First-principles data

| Compound | Case | Theory | Remark | Result |
|---|---|---|---|---|
| pristine (100) surface of TiN | reaction Ru(chd)(CO)3 → Ru(chd)(CO)2* + CO* (Ru(chd)(CO)3 = tricarbonyl(1,3-cyclohexadiene)ruthenium) at a full inhibitor layer of pyridine (bound by pyridine → C5H4N* + ½ H2; 4.5 per nm²), 1.78 nm² surface unit cell, gas-phase pressure of 10 Pa | transition-state theory on optB88-vdW//r2SCAN+rVV10 | not checked against measurements; a by-product's leaving isn't counted; a higher saddle may lie on the way; from a constrained structure, not a true saddle; its electronic state is in doubt; the product can fall back, so it assumes a further step that takes 1 s; with estimated vibrations | log10 of the net turnover frequency in s⁻¹ at 150 °C, neglecting competing reactions -25.2; log10 of the net turnover frequency in s⁻¹ at 250 °C, neglecting competing reactions -23.3; log10 of the net turnover frequency in s⁻¹ at 350 °C, neglecting competing reactions -22.0 |
| amorphous Si3N4 with 4.3 NH2 and 4.3 NH per nm² | reaction N-H* + Si(nPr)Cl3 → N-Si(nPr)Cl2* + HCl (Si(nPr)Cl3 = trichloro(propyl)silane), 1.16 nm² cell, gas at 10 Pa | transition-state theory on optB88-vdW//r2SCAN+rVV10 | r2SCAN+rVV10 missed its lab check on sticking probabilities; its edge-sharing tetrahedra may be unusually reactive; one patch of a glass that a learned potential made; the slab has a lower form | log10 of the net turnover frequency in s⁻¹ at 150 °C, neglecting competing reactions -0.9; log10 of the net turnover frequency in s⁻¹ at 250 °C, neglecting competing reactions -1.3; log10 of the net turnover frequency in s⁻¹ at 350 °C, neglecting competing reactions -1.5; log10 of the net turnover frequency in s⁻¹ at 450 °C, neglecting competing reactions -1.7 |
| a-HfO$_2$ (6.7 OH/nm²) | reaction O-[C4H12NSi]* + Hf(NMe2)4 → O-Hf(NMe2)3* + [C4H12NSi]NMe2 (Hf(NMe2)4 = tetrakis(dimethylamido)hafnium) at a full inhibitor layer of bis(dimethylamino)dimethylsilane (bound by SiMe2(NMe2)2 + H* → SiC4H12N* + C2H7N; 1.7 per nm²), 1.19 nm² surface unit cell, gas-phase pressure of 10 Pa | transition-state theory on ωB97M-V//r2SCAN+rVV10 | not checked against measurements; a higher saddle may lie on the way; an unconfirmed saddle; one patch of a glass that a learned potential made; other bonds change too; with estimated vibrations | log10 of the net turnover frequency in s⁻¹ at 150 °C, neglecting competing reactions -17.8; log10 of the net turnover frequency in s⁻¹ at 250 °C, neglecting competing reactions -15.9; log10 of the net turnover frequency in s⁻¹ at 350 °C, neglecting competing reactions -14.5 |
| a-Al$_2$O$_3$ (7.2 OH/nm²) | reaction O-H* + WCl5 → O-WCl4* + HCl at a full inhibitor layer of acetic acid (bound by AcOH + OH* → C2H3O2* + H2O; 5.4 per nm²), 1.11 nm² surface unit cell, gas-phase pressure of 10 Pa | transition-state theory on HSE06-D3(BJ)//r2SCAN+rVV10 | not checked against measurements; a surface atom is drawn up, over an unknown barrier; an unconfirmed saddle; one patch of a glass that a learned potential made; other bonds change too; the reference layer relaxed to a lower form; the slab has a lower form; with estimated vibrations | log10 of the net turnover frequency in s⁻¹ at 250 °C, neglecting competing reactions -15.8; log10 of the net turnover frequency in s⁻¹ at 400 °C, neglecting competing reactions -12.4; log10 of the net turnover frequency in s⁻¹ at 550 °C, neglecting competing reactions -10.2 |
| Si(110):H with one Si–H bond per top-layer atom | reaction Si-H* + SiH4 → Si-SiH3* + H2, 1.25 nm² surface unit cell, gas-phase pressure of 10 Pa | transition-state theory on HSE06-D3(BJ)//r2SCAN+rVV10 | r2SCAN+rVV10 missed its lab check on sticking probabilities; a lower path may exist | log10 of the net turnover frequency in s⁻¹ at 150 °C, neglecting competing reactions -25.3; log10 of the net turnover frequency in s⁻¹ at 250 °C, neglecting competing reactions -20.0; log10 of the net turnover frequency in s⁻¹ at 350 °C, neglecting competing reactions -16.3; log10 of the net turnover frequency in s⁻¹ at 450 °C, neglecting competing reactions -13.7 |
| clean copper (111) surface | reaction [CH3O3S]* + Ru(tmm)(CO)3 → [CH3O3S]Ru(tmm)(CO)2* + CO (Ru(tmm)(CO)3 = tricarbonyl(trimethylenemethane)ruthenium) at a full inhibitor layer of methanesulfonic acid (bound by MeSO3H → CH3SO3* + ½ H2; 5.4 per nm²), 1.48 nm² surface unit cell, gas-phase pressure of 10 Pa | transition-state theory on rev-vdW-DF2//r2SCAN+rVV10 | not checked against measurements; an unconfirmed saddle; the reference layer relaxed to a lower form; with estimated vibrations | log10 of the net turnover frequency in s⁻¹ at 150 °C, neglecting competing reactions -19.0; log10 of the net turnover frequency in s⁻¹ at 250 °C, neglecting competing reactions -15.5; log10 of the net turnover frequency in s⁻¹ at 350 °C, neglecting competing reactions -13.1 |
| bare Ru(0001) | reaction Hf(NEtMe)4 → C12H31HfN4* + H* (by C-H scission; Hf(NEtMe)4 = tetrakis(ethylmethylamido)hafnium) at a full inhibitor layer of bis(dimethylamino)dimethylsilane (bound by SiMe2(NMe2)2 → SiC6H17N2* + ½ H2; 1.9 per nm²), 1.57 nm² cell, gas at 10 Pa | transition-state theory on r2SCAN+rVV10 | not checked against measurements; assumes that the H is carried off; the inhibitors move aside, over an unknown barrier; with estimated vibrations | log10 of the net turnover frequency in s⁻¹ at 150 °C, neglecting competing reactions -10.1; log10 of the net turnover frequency in s⁻¹ at 250 °C, neglecting competing reactions -9.5; log10 of the net turnover frequency in s⁻¹ at 350 °C, neglecting competing reactions -9.1 |
| a-Ta$_2$O$_5$ (4.7 OH/nm²) | reaction O-H* + HfCl4 → O-HfCl3* + HCl at a full inhibitor layer of ethanol (bound by EtOH + OH* → C2H5O* + H2O; 4.7 per nm²), less one molecule per cell,, 1.27 nm² surface unit cell, gas-phase pressure of 10 Pa | transition-state theory on rev-vdW-DF2//r2SCAN+rVV10 | not checked against measurements; one patch of a glass that a learned potential made; the slab has a lower form; with estimated vibrations | log10 of the net turnover frequency in s⁻¹ at 150 °C, neglecting competing reactions 4.2; log10 of the net turnover frequency in s⁻¹ at 250 °C, neglecting competing reactions 4.1; log10 of the net turnover frequency in s⁻¹ at 350 °C, neglecting competing reactions 4.1 |
| m-ZrO$_2$(-111) hydroxylated with 4.5 bridging OH nm⁻² | reaction O-H* + HfCl4 → O-HfCl3* + HCl at a full inhibitor layer of (dimethylamino)trimethylsilane (bound by SiMe3(NMe2) + H* → SiC3H9* + C2H7N; 3.0 per nm²), 1.33 nm² surface unit cell, gas-phase pressure of 10 Pa | transition-state theory on rev-vdW-DF2//r2SCAN+rVV10 | not checked against measurements; a higher saddle may lie on the way; from a constrained structure, not a true saddle; the separated products may be too high; the true top may be higher; with estimated vibrations | log10 of the net turnover frequency in s⁻¹ at 150 °C, neglecting competing reactions -21.4; log10 of the net turnover frequency in s⁻¹ at 250 °C, neglecting competing reactions -16.8; log10 of the net turnover frequency in s⁻¹ at 350 °C, neglecting competing reactions -13.8 |
| a-SiO$_2$ (4.1 OH/nm²) | reaction O-H* + MoCl5 → O-MoCl4* + HCl at a full inhibitor layer of acetic acid (bound by AcOH + OH* → C2H3O2* + H2O; 3.4 per nm²), 1.45 nm² surface unit cell, gas-phase pressure of 10 Pa | transition-state theory on HSE06-D3(BJ)//r2SCAN+rVV10 | not checked against measurements; one patch of a glass that a learned potential made; the slab has a lower form; with estimated vibrations | log10 of the net turnover frequency in s⁻¹ at 250 °C, neglecting competing reactions -14.5; log10 of the net turnover frequency in s⁻¹ at 400 °C, neglecting competing reactions -11.4; log10 of the net turnover frequency in s⁻¹ at 550 °C, neglecting competing reactions -9.4 |
| clean tungsten (110) surface | reaction MoCl5 → MoCl4* + Cl* at a full inhibitor layer of trimethoxy(propyl)silane (bound by Si(nPr)(OMe)3 → SiC5H13O2* + CH2O* + ½ H2; 2.0 per nm²), 1.48 nm² surface unit cell, gas-phase pressure of 10 Pa | transition-state theory on optB88-vdW//r2SCAN+rVV10 | not checked against measurements; an unconfirmed saddle; the product can fall back, so it assumes a further step that takes 1 s; the reference layer relaxed to a lower form; with estimated vibrations | log10 of the net turnover frequency in s⁻¹ at 250 °C, neglecting competing reactions -5.7; log10 of the net turnover frequency in s⁻¹ at 400 °C, neglecting competing reactions -4.2; log10 of the net turnover frequency in s⁻¹ at 550 °C, neglecting competing reactions -3.5 |
| pristine (110) surface of NiAl | reaction MoO2Cl2 → MoOCl2* + O*, 0.92 nm² surface unit cell, gas-phase pressure of 10 Pa | transition-state theory on optB88-vdW//r2SCAN+rVV10 | r2SCAN+rVV10 missed its lab check on sticking probabilities; a structure isn't fully relaxed; other bonds change too; the product can fall back, so it assumes a further step that takes 1 s; with estimated vibrations | log10 of the net turnover frequency in s⁻¹ at 150 °C, neglecting competing reactions -6.5; log10 of the net turnover frequency in s⁻¹ at 250 °C, neglecting competing reactions -5.2; log10 of the net turnover frequency in s⁻¹ at 350 °C, neglecting competing reactions -4.2; log10 of the net turnover frequency in s⁻¹ at 450 °C, neglecting competing reactions -3.6 |
| amorphous MoO3 with 4.1 OH per nm² (a model of molybdenum's native oxide) | reaction butanal → butanal* (bound by its C and its O), 1.46 nm² cell, gas at 10 Pa | transition-state theory on r2SCAN+rVV10 | this method missed its lab check on sticking probabilities; a lower path may exist; one patch of a glass that a learned potential made; the product can fall back, so it assumes a further step that takes 1 s; with estimated vibrations | log10 of the net turnover frequency in s⁻¹ at 150 °C, neglecting competing reactions -8.0; log10 of the net turnover frequency in s⁻¹ at 250 °C, neglecting competing reactions -9.3; log10 of the net turnover frequency in s⁻¹ at 350 °C, neglecting competing reactions -10.1; log10 of the net turnover frequency in s⁻¹ at 450 °C, neglecting competing reactions -10.7 |
| Cl-terminated Si$_{0.5}$Ge$_{0.5}$(100)-(2×1) (one Cl per dimer atom) | reaction SiHCl3 → SiHCl2* + Cl* (opening one of the surface's Si-Ge bonds), 1.22 nm² surface unit cell, gas-phase pressure of 10 Pa | transition-state theory on ωB97M-V//r2SCAN+rVV10 | r2SCAN+rVV10 missed its lab check on sticking probabilities; a lower path may exist; one random arrangement of the alloy; the product can fall back, so it assumes a further step that takes 1 s; with estimated vibrations | log10 of the net turnover frequency in s⁻¹ at 150 °C, neglecting competing reactions -29.6; log10 of the net turnover frequency in s⁻¹ at 250 °C, neglecting competing reactions -24.6; log10 of the net turnover frequency in s⁻¹ at 350 °C, neglecting competing reactions -22.6; log10 of the net turnover frequency in s⁻¹ at 450 °C, neglecting competing reactions -21.3 |
| a-TiO$_2$ (4.1 OH/nm²) | reaction O-H* + MoCl5 → O-MoCl4* + HCl at a full inhibitor layer of bis(dimethylamino)dimethylsilane (bound by SiMe2(NMe2)2 + H* → SiC4H12N* + C2H7N; 2.0 per nm²), 1.46 nm² surface unit cell, gas-phase pressure of 10 Pa | transition-state theory on r2SCAN+rVV10 | not checked against measurements; one patch of a glass that a learned potential made; the adsorbed precursor is ionized, so this holds only at about one per cell; with estimated vibrations | log10 of the net turnover frequency in s⁻¹ at 250 °C, neglecting competing reactions 3.1; log10 of the net turnover frequency in s⁻¹ at 400 °C, neglecting competing reactions 2.4; log10 of the net turnover frequency in s⁻¹ at 550 °C, neglecting competing reactions 1.9 |
| clean molybdenum (110) surface | reaction Ru(tmm)(CO)3 → C7H5O3Ru* + H* (by C-H scission; Ru(tmm)(CO)3 = tricarbonyl(trimethylenemethane)ruthenium) at a full inhibitor layer of trimethoxy(propyl)silane (bound by Si(nPr)(OMe)3 → SiC5H13O2* + CH2O* + ½ H2; 2.0 per nm²), 1.54 nm² surface unit cell, gas-phase pressure of 10 Pa | transition-state theory on optB88-vdW//r2SCAN+rVV10 | not checked against measurements; an unconfirmed saddle; assumes that the H is carried off; with estimated vibrations | log10 of the net turnover frequency in s⁻¹ at 150 °C, neglecting competing reactions -4.0; log10 of the net turnover frequency in s⁻¹ at 250 °C, neglecting competing reactions -3.8; log10 of the net turnover frequency in s⁻¹ at 350 °C, neglecting competing reactions -3.7 |
| clean TiSi$_2$(001) with the C54 structure | reaction HfCp2Cl2 → Hf(C5H5)Cl2* + C5H5* (with further changes of bonds; HfCp2Cl2 = dichlorobis(cyclopentadienyl)hafnium), 1.57 nm² surface unit cell, gas-phase pressure of 10 Pa | transition-state theory on r2SCAN+rVV10 | this method missed its lab check on sticking probabilities; a higher saddle may lie on the way; other bonds change too; the adsorbed molecule has a nearly broken bond; the saddle may be that of another motion; the slab has a lower form | log10 of the net turnover frequency in s⁻¹ at 150 °C, neglecting competing reactions 4.1; log10 of the net turnover frequency in s⁻¹ at 250 °C, neglecting competing reactions 4.1; log10 of the net turnover frequency in s⁻¹ at 350 °C, neglecting competing reactions 4.0; log10 of the net turnover frequency in s⁻¹ at 450 °C, neglecting competing reactions 3.8 |
| clean cobalt (0001) surface | reaction HfCl4 → HfCl3* + Cl* at a full inhibitor layer of bis(dimethylamino)dimethylsilane (bound by SiMe2(NMe2)2 → SiC6H17N2* + ½ H2; 0.7 per nm²), 1.47 nm² surface unit cell, gas-phase pressure of 10 Pa | transition-state theory on rev-vdW-DF2//r2SCAN+rVV10 | not checked against measurements; the product can fall back, so it assumes a further step that takes 1 s; with estimated vibrations | log10 of the net turnover frequency in s⁻¹ at 150 °C, neglecting competing reactions 1.2; log10 of the net turnover frequency in s⁻¹ at 250 °C, neglecting competing reactions 1.2; log10 of the net turnover frequency in s⁻¹ at 350 °C, neglecting competing reactions 1.2 |